C10H14O4Pt (P-1) (+1% biaxial strain in the (001) plane) was studied in r2SCAN0, where its calculated band gap equals 4.51 eV. Within HSE06, Ni3Fe (Pmmn) (-1% biaxial strain in the (001) plane) is found to have a calculated band gap of 0.00 eV. Zn3CdIr4Rh4Al4 (P-43m) was studied in r²SCAN (remark: doubtful), where its D(E) averaged from about 0.4 eV below to about 0.4 eV above E_F equals 0.294 states/eV per atom. Within SevenNet-0 (machine-learned potential), AsTaO4 (P-4m2) is found to have a mean atomic volume of 11.4 Å^3/atom. Ni2AgCu5 (C2/m) (-2% biaxial strain in the (010) plane) was studied in HSE06, where its D(E) averaged from about 0.2 eV below to about 0.2 eV above E_F equals 0.205 states/eV per atom, its spin polarization ratio near the Fermi energy equals -4.58 % and its maximum local spin moment equals 0.831 Bohr magnetons. cubic perovskite RbCdCl3 was studied in r²SCAN, where its bulk modulus K equals 36 GPa. Li2AlGaTe4 (Pc) was studied in GGA-PBEsol, where its mean atomic volume equals 29.6 Å^3/atom. Within r2SCAN+D3(BJ), C6H12N2O8 (P-1) (remark: doubtful) is found to have a directionally averaged hole effective mass (harmonic mean) of 3.100 m_e.